[r²SCAN] orthorhombic BaI₂: atomisation energy per atom = 3.60 eV per atom; vs experiment: cohesive energy = 236.3 kcal/mol